DFT results

According to DFT-PBE, the (100) surface of ZrWTe8 (P422) (13.2 Å film) has a ⟨d_NN⟩ of 2.868 Å, a distance between the top and bottom atomic planes of the slab of 10.72 Å and a shortest nearest-neighbor distance of 2.831 Å.

According to DFT-PBE, the (100) surface of PdPtSi2 (Pmn2_1, orthorhombic) (slab thickness = 3.6 Å) has a ⟨d_NN⟩ of 2.433 Å, a distance between the top and bottom atomic planes of the slab of 2.578 Å and a shortest nearest-neighbor distance of 2.433 Å.

At the PBE+D3(BJ) level, a sheet of BiSbBr6 (R3) (2 layers) shows a ⟨d_NN⟩ of 2.836 Å, a vertical distance between the top and bottom atoms of 9.730 Å and a mean interlayer spacing ⟨d⟩ of 6.410 Å.

According to DFT-PBEsol, the (110) surface of thortveitite-type indium digermanate (C2/m, monoclinic) (slab thickness = 15.7 Å) has a ⟨d_NN⟩ of 1.839 Å, a distance between the top and bottom atomic planes of the slab of 15.09 Å and a shortest nearest-neighbor distance of 1.743 Å.